Computed values

| formula | case | method | remark | result |
|---|---|---|---|---|
| clean RuAl(110) slab | surface Ru atom (bonded to 6 Al and 4 Ru, and to O of the adsorbate; 0.1 Å above the adsorbate-free surface's top heavy atom; one of 2 alike) beside reacted W(CO)6 (split into C4O4W (on Al and Ru) and 2 × CO (on Ru)), coverage 1.00 × 10¹⁴ cm⁻² | r2SCAN ΔSCF on r2SCAN+rVV10 geometries | its lab check passed, but had no case like this; other products may be lower | ruthenium 3d5/2 core-electron binding energy shift (ΔCEBE) from the same level in the substrate 0.01 eV; initial-state contribution to the Ru 3d5/2 core-level shift relative to the substrate peak 0.09 eV; final-state component of the Ru 3d5/2 CLS (referenced to the substrate line) -0.08 eV |
| Mo(110), with half a layer of O in threefold hollows (2×1) | Ru atom (bonded to 8 C) of intact adsorbed RuCpEt(CO)2, coverage 0.89 per nm² | PBEsol ΔSCF on r2SCAN+rVV10 geometries | not checked against measurements; less sure for a transition metal in a compound | core-level Ru 3d5/2 binding-energy shift (relative to Ru bonded to 8 C in gaseous RuCpEt(CO)2, after adding the adsorbate-free surface's work function) -1.43 eV |